Simulation summary

r²SCAN on HSE06 geometries run on wurtzite GaN (P63mc), Cd on Ga's site next to Mn on Ga's site, charge +1, spin 1, about Cs symmetry, nucleus: Ga with 4 N at 1.92 to 2.02 Å, 3.19 Å from the atom with the most spin, mean of 2 alike finished: ⁶⁹Ga quadrupolar coupling constant CQ = 22.5 MHz, Voronoi atomic spin population ρ = 0.009 electrons
r²SCAN on HSE06 geometries run on β-Ga2O3 (C2/m), N on O's site next to Sn on Ga's site, charge +1, spin 1/2, on the Ga site with 6 O at a mean 2.00 Å and the O site with 3 Ga at a mean 1.87 Å, about Cs symmetry, nucleus: Ga with 3 O at 1.82 to 1.85 Å and 1 N at 1.89 Å, 1.89 Å from the atom with the most spin, mean of 2 alike finished: ⁶⁹Ga quadrupolar coupling constant CQ = 15.4 MHz, Voronoi atomic spin population ρ = -0.004 electrons
DD-PBE0 on HSE06 geometries run on α-Al₂O₃, Si_Al-Ga_Al complex, charge 0, spin 1/2, about C3 symmetry, nucleus: Ga with 3 O at 1.96 Å, part of the defect and with the most spin (remark: this charge is never the stable one) finished: ⁶⁹Ga quadrupolar coupling constant CQ = 34.2 MHz, Voronoi atomic spin population ρ = 0.453 electrons
hybrid DFT (HSE06) run on ordered Hf₀.₅Zr₀.₅O₂ (Pc), W_Hf-Ga_Hf complex, polar orthorhombic phase, Hf and Zr in alternate (001) planes, charge -2, spin 3/2, about C1 symmetry, nucleus: Ga with 6 O at 1.93 to 2.19 Å, part of the defect, 3.52 Å from the atom with the most spin (remark: the sign means little, as η is near 1) finished: ⁶⁹Ga quadrupolar coupling constant CQ = 10.3 MHz, asymmetry of the EFG tensor = 0.93
PBEsol on HSE06 geometries run on MgO (Fm3̄m), Li_Mg-Ga_Mg complex, charge -1, spin 1/2, about C2v symmetry, nucleus: Ga with 4 O at 2.03 to 2.19 Å, part of the defect and with the most spin (remark: this charge is never the stable one) finished: ⁶⁹Ga quadrupolar coupling constant CQ = 7.81 MHz, Voronoi atomic spin population ρ = 0.319 electrons